First-principles data

* YScInN₃ (yttrium scandium indium nitride) [Imm2, No. 44]: LDA (VWN) (remark: doubtful: it includes the strain energy of another functional's geometry) relative energy vs. the C2/m ordering with 71% heteroatomic pairs -14.77 meV atom⁻¹